Computed values

| compound | space group | functional | result |
|---|---|---|---|
| intermetallic HfTi4Sn | P6/mmm | r²SCAN | 400–700 nm absorption cross section per volume of a sphere in water in the small-particle limit 13 μm²/μm³; 700–1350 nm absorption cross section per volume of a sphere in water in the small-particle limit 3.6 μm²/μm³ |
| SrSbAs | P2_1/m | r2SCAN+rVV10 | unscreened Drude plasma frequency ħω_p 2.90 eV; lowest principal unscreened plasma frequency 1.27 eV; lowest plasmon frequency 13.27 eV; plasmonic figure of merit −ε′/ε″ at 633 nm 0.48; solar absorptance of an opaque sample 50 %; luminous transmittance of a 10 nm thick film 40 % |
| Na3PaCl7 (sodium protactinium chloride) | Cm | r2SCAN+rVV10 | distance between the nearest protactinium and chlorine atoms 2.65 Å; distance between the nearest sodium and chlorine atoms 2.70 Å |
| FeCo2Al4 | I4/mmm | r²SCAN | Re(ε) at 633 nm -5.4; absorptive part ε2 of the complex permittivity for 633 nm light 16 |
| C9H16B10O | P-1 | r2SCAN+rVV10 shifted to the HSE06 gap | long-wavelength refractive index 1.81; high-frequency relative permittivity 3.26; real part of the complex refractive index at 589 nm 1.84; long-wavelength birefringence 0.181; birefringence at 589 nm 0.204; Abbe value 31 |
| intermetallic Y2Au4In3 | P-3m1 | r²SCAN | unscreened Drude plasma frequency ħω_p 4.68 eV; lowest plasmon frequency 11.76 eV; plasmonic figure of merit −ε′/ε″ at 633 nm 1.0; solar absorptance of an opaque sample 27 %; luminous transmittance of a 10 nm thick film 26 %; hyperbolic spectral bandwidth Δ(ħω) 0.00 eV |
| SrGd2PdO5 (strontium gadolinium palladium oxide) | P4/mbm | r²SCAN | E_form -2.87 eV/atom |
| FrNa5As2 | Immm | r2SCAN shifted to the HSE06 gap+SOC | calculated absorption onset energy minus bandgap 0.15 eV; absorption threshold for vertical transitions at α = 10 μm⁻¹ 1.71 eV; linear absorption coefficient (direct transitions, 589 nm) 20 per μm; ideal solar cell efficiency for a 0.5 μm thick absorber with direct absorption only 4.7 % |
| Mg2VO4 | I41/amd | r2SCAN+U | me* in the ab plane 4.6 m₀; c-axis electron effective mass 21 m₀ |
| Cu3InS4 (copper indium sulfide) | I-42m | r²SCAN | hyperbolic spectral bandwidth Δ(ħω) 0.00 eV; avg. Im ε_inter for λ from 800 to 2500 nm 9.3 |
| La2PtSi3 (lanthanum platinum silicide) | P6/mmm | r²SCAN | D(EF) 0.50 per eV per atom |
| Sr2SnSb2 (strontium tin antimonide) | P4/mbm | r2SCAN+rVV10 | mass density 5.53 g cm⁻³ |